Computed values

Si(100)-2×1 with the dangling bond of every dimer atom saturated by one Cl, etch step (*Ge)(*Si)(*SiCl)SiCl + HCl(g) → (*Ge)(*SiCl)SiCl2 + *SiH (HCl breaking the Si-Si back bond; Ge in place of one of the site's Si neighbours), 1.18 nm² supercell
functional: transition-state theory on HSE06-D3(BJ)//r2SCAN+rVV10
remark: r2SCAN+rVV10 missed its lab check on barriers; a higher saddle may lie on the way
log₁₀ of the barrier-crossing rate (s⁻¹ per free site) from the gas phase at 25 °C and 1 Torr: -23.2
log₁₀ of the barrier-crossing rate (s⁻¹ per free site) from the gas phase at 250 °C and 1 Torr: -12.0
log₁₀ of the barrier-crossing rate (s⁻¹ per free site) from the gas phase at 600 °C and 1 Torr: -5.9
log₁₀[k(25 °C)/s⁻¹] for reaction from the adsorbed complex: -17.6
log₁₀[k(250 °C)/s⁻¹] for reaction from the adsorbed complex: -5.5

otherwise H-saturated Ge(110), reaction SiH3CH3(g) → SiH3* + CH3* (dissociative adsorption) at two bonded surface atoms (bare Ge and bare Ge), surface cell area 1.36 nm²
functional: transition-state theory on HSE06-D3(BJ)//r2SCAN+rVV10 with a ωB97M-V cluster correction
remark: r2SCAN+rVV10 missed its lab check on barriers
log10 r (r in s⁻¹ per free site), from the gas phase at 1 Torr and 300 °C: -10.2
log10 r (r in s⁻¹ per free site), from the gas phase at 1 Torr and 400 °C: -8.5
log10 r (r in s⁻¹ per free site), from the gas phase at 1 Torr and 500 °C: -7.2
lg(k/s⁻¹), adsorbed state → TS, at 300 °C: -3.6
lg(k/s⁻¹), adsorbed state → TS, at 400 °C: -1.4
lg(k/s⁻¹), adsorbed state → TS, at 500 °C: 0.3

hydroxylated (101) surface of α-cristobalite SiO2, 4.9 OH nm⁻², all single silanols, reaction O-H* + InMe3 → O-InMe2* + CH4 (first ligand exchange), surface cell area 1.63 nm²
functional: transition-state theory on ωB97M-V//r2SCAN+rVV10 with a CCSD(T) cluster correction
remark: r2SCAN+rVV10 missed its lab check on barriers
log10 r (r in s⁻¹ per free site), from the gas phase at 1 Torr and 100 °C: 1.4
log10 r (r in s⁻¹ per free site), from the gas phase at 1 Torr and 200 °C: 1.1
log10 r (r in s⁻¹ per free site), from the gas phase at 1 Torr and 300 °C: 0.9
log10 r (r in s⁻¹ per free site), from the gas phase at 1 Torr and 400 °C: 0.7
lg(k/s⁻¹), adsorbed state → TS, at 100 °C: 3.2
lg(k/s⁻¹), adsorbed state → TS, at 200 °C: 5.0

F-terminated Si0.5Ge0.5(100)-(2×1) surface with one F per dimer atom, etch step (*Si)2GeF2 + HF(g) → (*Si)GeF3 + *SiH (HF breaking the Ge-Si back bond; once the site has reacted with 1 F2), site with one Ge atom initially bonded to two F (1.72, 1.77 Å) and two Si (2.39, 2.40 Å), 1.22 nm² surface cell
functional: transition-state theory on ωB97M-V//r2SCAN+rVV10
remark: r2SCAN+rVV10 missed its lab check on barriers; one random arrangement of the alloy
log10 r (r in s⁻¹ per free site) from the gas phase at 1 Torr, 25 °C: -24.2
log10 r (r in s⁻¹ per free site) from the gas phase at 1 Torr, 250 °C: -12.6
log10 r (r in s⁻¹ per free site) from the gas phase at 1 Torr, 600 °C: -6.3
log10 of the rate coefficient in s⁻¹ for crossing the activation barrier from the adsorbed state, 25 °C: -22.6
log10 of the rate coefficient in s⁻¹ for crossing the activation barrier from the adsorbed state, 250 °C: -7.5
log10 of the rate coefficient in s⁻¹ for crossing the activation barrier from the adsorbed state, 600 °C: 0.6

bare Ag(111), etch step HCl(g) → Cl (on 3 Ag) + H (on 3 Ag) (HCl breaking its H-Cl bond), 1.15 nm² cell
functional: transition-state theory on rev-vdW-DF2//r2SCAN+rVV10
remark: not checked against measurements
log10 r (r in s⁻¹ per free site) from the gas phase at 1 Torr, 25 °C: -0.5
log10 r (r in s⁻¹ per free site) from the gas phase at 1 Torr, 250 °C: 1.4
log10 r (r in s⁻¹ per free site) from the gas phase at 1 Torr, 600 °C: 2.6
log10 of the rate coefficient in s⁻¹ for crossing the activation barrier from the adsorbed state, 25 °C: 5.1
log10 of the rate coefficient in s⁻¹ for crossing the activation barrier from the adsorbed state, 250 °C: 8.0

hydroxylated monoclinic ZrO2(-111), with 4.5 bridging OH per nm², reaction O-Zr(C5H5)(NMe2)2* + H2O → O-Zr(C5H5)(NMe2)(OH)* + HNMe2 (co-reactant's ligand exchange; following O-H* + ZrCp(NMe2)3 → O-Zr(C5H5)(NMe2)2* + HNMe2; the grafted Zr is bonded to two O of the surface), 1.33 nm² cell
functional: transition-state theory on RPBE//r2SCAN+rVV10
remark: r2SCAN+rVV10 missed its lab check on barriers; a higher saddle may lie on the way; the barrier may be largely the molecule's release from another site
log10 r (r in s⁻¹ per free site), from the gas phase at 1 Torr and 200 °C: -10.7
log10 r (r in s⁻¹ per free site), from the gas phase at 1 Torr and 300 °C: -8.6
log10 r (r in s⁻¹ per free site), from the gas phase at 1 Torr and 400 °C: -7.1
lg(k/s⁻¹), adsorbed state → TS, at 100 °C: -8.2
lg(k/s⁻¹), adsorbed state → TS, at 200 °C: -3.8
lg(k/s⁻¹), adsorbed state → TS, at 300 °C: -0.9

NH2/NH-terminated β-Si3N4(0001) (6.0 NH2/nm², 6.0 NH/nm²), etch step (*N)2(*NH)SiF + NH3(g) → (*N)2SiF(NH2)···*NH2 (NH3 adding across the Si-N back bond (to *NH)), 1.50 nm² supercell
functional: transition-state theory on HSE06-D3(BJ)//r2SCAN+rVV10 with a CCSD(T) cluster correction
remark: r2SCAN+rVV10 missed its lab check on barriers; a higher saddle may lie on the way
log₁₀ of the barrier-crossing rate (s⁻¹ per free site) from the gas phase at 25 °C and 1 Torr: -34.1
log₁₀ of the barrier-crossing rate (s⁻¹ per free site) from the gas phase at 250 °C and 1 Torr: -18.6
log₁₀ of the barrier-crossing rate (s⁻¹ per free site) from the gas phase at 600 °C and 1 Torr: -10.2
log₁₀[k(25 °C)/s⁻¹] for reaction from the adsorbed complex: -29.7
log₁₀[k(250 °C)/s⁻¹] for reaction from the adsorbed complex: -12.4
log₁₀[k(600 °C)/s⁻¹] for reaction from the adsorbed complex: -3.2

non-crystalline HfF4, ligand transfer F* + SiCl4 → Cl* + SiFCl3, which hands Cl to a top Hf atom (originally bonded to 6 F), surface unit cell of 1.39 nm²
functional: transition-state theory on RPBE//r2SCAN+rVV10
remark: r2SCAN+rVV10 missed its lab check on barriers; one site of one small amorphous model
log10 r (r in s⁻¹ per free site) from the gas phase at 1 Torr, 150 °C: -16.8
log10 r (r in s⁻¹ per free site) from the gas phase at 1 Torr, 250 °C: -13.5
log10 r (r in s⁻¹ per free site) from the gas phase at 1 Torr, 350 °C: -11.3

mixed-dimer (2×4) reconstruction of clean InP(001), reaction CBr4(g) → CBr3* + Br* (dissociative adsorption; CBr3 goes to the In atom and Br to the P atom) at the two atoms of one dimer (bare In and bare P), surface cell area 2.77 nm²
functional: transition-state theory on r2SCAN+rVV10
remark: this method missed its lab check on barriers
log10 r (r in s⁻¹ per free site), from the gas phase at 1 Torr and 400 °C: 1.3
log10 r (r in s⁻¹ per free site), from the gas phase at 1 Torr and 550 °C: 1.4
log10 r (r in s⁻¹ per free site), from the gas phase at 1 Torr and 700 °C: 1.4
lg(k/s⁻¹), adsorbed state → TS, at 400 °C: 7.4
lg(k/s⁻¹), adsorbed state → TS, at 550 °C: 8.3
lg(k/s⁻¹), adsorbed state → TS, at 700 °C: 9.0

clean Si(001)-2×1, with one P atom in the nearest like top site that isn't bonded to the site, reaction PH3(g) → PH2* + H* (dissociative adsorption) at the two atoms of one dimer (bare Si and bare Si), 2.36 nm² cell
functional: transition-state theory on RPBE//r2SCAN+rVV10
remark: r2SCAN+rVV10 missed its lab check on barriers
log10 r (r in s⁻¹ per free site), from the gas phase at 1 Torr and 600 °C: 2.3
log10 r (r in s⁻¹ per free site), from the gas phase at 1 Torr and 800 °C: 2.4
log10 r (r in s⁻¹ per free site), from the gas phase at 1 Torr and 1000 °C: 2.4

fluorinated (-111) surface of monoclinic HfO2 with 18.3 F atoms per nm², ligand transfer F* + AlCl(CH3)2 → CH3* + AlFCl(CH3), which hands CH3 to a top Hf atom (originally bonded to 5 F and 3 O; already with 1 CH3 in place of as many F), surface unit cell of 1.31 nm²
functional: transition-state theory on r2SCAN+rVV10
remark: this method missed its lab check on barriers; a higher saddle may lie on the way; a lower path may exist; a surface atom is also pulled from its site; the barrier may be largely the molecule's release from another site; the products lie above the transition state; the starting surface has a lower form; the surface is metastable, as it has a lower form
log10 r (r in s⁻¹ per free site) from the gas phase at 1 Torr, 350 °C: -1.0
log10 of the rate coefficient in s⁻¹ for crossing the activation barrier from the adsorbed state, 150 °C: -4.8
log10 of the rate coefficient in s⁻¹ for crossing the activation barrier from the adsorbed state, 250 °C: -1.5
log10 of the rate coefficient in s⁻¹ for crossing the activation barrier from the adsorbed state, 350 °C: 0.8

clean germanium (001) surface with a 2×1 reconstruction, reaction GeH4(g) → GeH3* + H* (dissociative adsorption; GeH3 goes to the P atom and H to the Ge atom) at the two atoms of one dimer (bare Ge and bare P), surface cell area 2.56 nm²
functional: transition-state theory on rev-vdW-DF2//r2SCAN+rVV10
remark: r2SCAN+rVV10 missed its lab check on barriers
log10 r (r in s⁻¹ per free site), from the gas phase at 1 Torr and 300 °C: -0.1
log10 r (r in s⁻¹ per free site), from the gas phase at 1 Torr and 400 °C: 0.3
log10 r (r in s⁻¹ per free site), from the gas phase at 1 Torr and 500 °C: 0.6
lg(k/s⁻¹), adsorbed state → TS, at 300 °C: 7.6
lg(k/s⁻¹), adsorbed state → TS, at 400 °C: 8.2
lg(k/s⁻¹), adsorbed state → TS, at 500 °C: 8.7

clean Si0.25Ge0.75(001)-(2×1) strained to Si (−3.0%), reaction SiH2Cl2(g) → SiHCl2* + H* (dissociative adsorption) at the two atoms of one dimer (bare Si and bare Si), surface cell area 2.36 nm²
functional: transition-state theory on r2SCAN+rVV10
remark: this method missed its lab check on barriers; one random arrangement of the alloy
log10 r (r in s⁻¹ per free site), from the gas phase at 1 Torr and 300 °C: 2.4
log10 r (r in s⁻¹ per free site), from the gas phase at 1 Torr and 400 °C: 2.2
log10 r (r in s⁻¹ per free site), from the gas phase at 1 Torr and 500 °C: 2.1
lg(k/s⁻¹), adsorbed state → TS, at 300 °C: 10.4
lg(k/s⁻¹), adsorbed state → TS, at 400 °C: 10.7
lg(k/s⁻¹), adsorbed state → TS, at 500 °C: 10.8

clean Si(001)-2×1, with one As atom just under the site, reaction Si2H6(g) → Si2H5* + H* (dissociative adsorption) at the two atoms of one dimer (bare Si and bare Si), 2.36 nm² cell
functional: transition-state theory on r2SCAN+rVV10
remark: this method missed its lab check on barriers; a lower path may exist
log10 r (r in s⁻¹ per free site), from the gas phase at 1 Torr and 400 °C: 2.1
log10 r (r in s⁻¹ per free site), from the gas phase at 1 Torr and 600 °C: 2.1
log10 r (r in s⁻¹ per free site), from the gas phase at 1 Torr and 800 °C: 2.1
log10 r (r in s⁻¹ per free site), from the gas phase at 1 Torr and 1000 °C: 2.2
lg(k/s⁻¹), adsorbed state → TS, at 400 °C: 9.0
lg(k/s⁻¹), adsorbed state → TS, at 600 °C: 9.8

adsorbate-free CoSi2 (111) facet ending in a Si–Co–Si sandwich, etch step CH3Cl(g) → CH3 (on 1 Si) + Cl (on 1 Si) (CH3Cl breaking its C-Cl bond), surface unit cell of 1.10 nm²
functional: transition-state theory on RPBE//r2SCAN+rVV10
remark: not checked against measurements; a structure isn't fully relaxed; its electronic state is in doubt
log10 r (r in s⁻¹ per free site) from the gas phase at 1 Torr, 25 °C: -21.6
log10 r (r in s⁻¹ per free site) from the gas phase at 1 Torr, 250 °C: -11.4
log10 r (r in s⁻¹ per free site) from the gas phase at 1 Torr, 600 °C: -5.8

bare anatase TiO2 (101) slab, etch step CH3F(g) → CH3 (on 1 O) + F (on 1 Ti) (CH3F breaking its C-F bond), surface unit cell of 1.16 nm²
functional: transition-state theory on r2SCAN+rVV10
remark: not checked against measurements
log10 r (r in s⁻¹ per free site) from the gas phase at 1 Torr, 25 °C: -14.4
log10 r (r in s⁻¹ per free site) from the gas phase at 1 Torr, 250 °C: -7.6
log10 r (r in s⁻¹ per free site) from the gas phase at 1 Torr, 600 °C: -3.7
log10 of the rate coefficient in s⁻¹ for crossing the activation barrier from the adsorbed state, 25 °C: -14.1
log10 of the rate coefficient in s⁻¹ for crossing the activation barrier from the adsorbed state, 250 °C: -3.0
log10 of the rate coefficient in s⁻¹ for crossing the activation barrier from the adsorbed state, 600 °C: 3.0

clean Si(001)-2×1, with one Sn atom just under the site, reaction AsH3(g) → AsH2* + H* (dissociative adsorption) at the two atoms of one dimer (bare Si and bare Si), 2.36 nm² cell
functional: transition-state theory on r2SCAN+rVV10
remark: this method missed its lab check on barriers
log10 r (r in s⁻¹ per free site), from the gas phase at 1 Torr and 600 °C: 4.4
log10 r (r in s⁻¹ per free site), from the gas phase at 1 Torr and 800 °C: 4.1
log10 r (r in s⁻¹ per free site), from the gas phase at 1 Torr and 1000 °C: 3.9

adsorbate-free Si(001)-(2×1) with one C atom immediately below the reaction site, reaction Si2H6(g) → Si2H5* + H* (dissociative adsorption) at the two atoms of one dimer (bare Si and bare Si), surface cell area 2.36 nm²
functional: transition-state theory on HSE06-D3(BJ)//r2SCAN+rVV10
remark: r2SCAN+rVV10 missed its lab check on barriers
log10 r (r in s⁻¹ per free site), from the gas phase at 1 Torr and 800 °C: 4.2
log10 r (r in s⁻¹ per free site), from the gas phase at 1 Torr and 1000 °C: 3.9
lg(k/s⁻¹), adsorbed state → TS, at 400 °C: 10.4
lg(k/s⁻¹), adsorbed state → TS, at 600 °C: 10.7
lg(k/s⁻¹), adsorbed state → TS, at 800 °C: 10.9
lg(k/s⁻¹), adsorbed state → TS, at 1000 °C: 11.0